DFT results

formula  space group  theory  electron-phonon resistivity at 300 K [uOhm cm]
Zr<sub>2</sub>Nb<sub>2</sub>CN  P2/m, no. 10  DFT (PBEsol)  22.5